Calculated properties

compound & system & method & Seebeck coefficient at 300 K (doping 1e+18 per cm³) [μV/K] & Seebeck coefficient at 300 K (doping 1e+19 per cm³) [μV/K] & Seebeck coefficient at 300 K (doping 1e+20 per cm³) [μV/K] & Seebeck coefficient at 300 K (doping 1e+21 per cm³) [μV/K] \\
\hline
foordite tin niobate & hole carriers & r2SCAN + SOC & 553 & 356 & 168 & 40 \\